r²SCAN+U predicts that RhVO4 in P21 (no spin) has a volume of 9.9 Å³ per atom.

DFT (PBEsol) gives Ti3AuN in Pm-3m (remark: the magnetic order is undecided) a magnetic moment of 0.10 μB per atom.

derived from displacements and Berry phases for the dielectric response (r²SCAN+U) gives NaCa2GdFe4Ti8O24 in Pmm2 a mean frequency of the polar vibrations of 103 cm⁻¹.

r2SCAN meta-GGA predicts that HgTaO3 in P41212 has a bulk modulus of 118 GPa.

r²SCAN+rVV10 gives Zn3GeP2Se2 in Pm a density of 4.81 g/cm³, an energy above competing phases of 69 meV/atom and a cohesive energy of 3.19 eV/atom.

Boltzmann equation in PET-OMat, on a structure that the potential relaxed and DFT didn't gives K3Na3Ni4O8 in Cm (temperature: 300) a mean lattice thermal conductivity at 300 K by the Boltzmann equation in a learned potential of 1.19 W/(m K), a lattice thermal conductivity in its best direction at 300 K by the Boltzmann equation in a learned potential of 2.12 W/(m K), a lattice thermal conductivity in its worst direction at 300 K by the Boltzmann equation in a learned potential of 0.45 W/(m K), a ratio of the best direction's lattice thermal conductivity to the worst's at 300 K by the Boltzmann equation in a learned potential of 4.67, a mean lattice thermal conductivity with one isotope of each element at 300 K by the Boltzmann equation in a learned potential of 1.20 W/(m K) and a mean width of the phonons, as a share of their frequency, at 300 K by the Boltzmann equation in a learned potential of 7.51 %.

Boltzmann equation in r²SCAN, with Cd's mass set to 69.7 gives CdGa4P4S in R3m (temperature: 300, mass of: Cd, mass: 69.7) a share of the lattice thermal conductivity that is tunnelling between modes at 300 K by the Boltzmann equation in r2SCAN, with one element's mass changed of 0.61 %, a share of the heat-carrying phonons' scattering that is by four-phonon collisions at 300 K by the Boltzmann equation in r2SCAN, with one element's mass changed of 13.0 %, a free path beyond which half of the heat is carried at 300 K by the Boltzmann equation in r2SCAN, with one element's mass changed of 199.1 nm, a lattice thermal conductivity along a at 300 K by the Boltzmann equation in r2SCAN, with one element's mass changed of 30.71 W/(m K), a lattice thermal conductivity along b at 300 K by the Boltzmann equation in r2SCAN, with one element's mass changed of 30.71 W/(m K) and a lattice thermal conductivity along c at 300 K by the Boltzmann equation in r2SCAN, with one element's mass changed of 17.16 W/(m K).

strained cells' stresses (r²SCAN+rVV10) gives BiGeTe3 in P-31m (temperature: 900, bands: hse06, carriers: holes, doping: 19) a longitudinal modulus, as AMSET was given it of 41 GPa.